Computed values

compound  system  theory  new Ge-C bond length in the product [Å]  new H-Si bond length in the product [Å]
4H-SiC(000-1) with single-bilayer steps and hydrogen passivation everywhere but the reaction site  reaction GeH4(g) → GeH3* + H* (dissociative adsorption; GeH3 goes to the C atom and H to the Si atom) at an atom of a step's edge and the lower terrace's nearest (bare Si and bare C), slab model with a 2.62 nm² lateral cell  r²SCAN+rVV10  2.02  1.48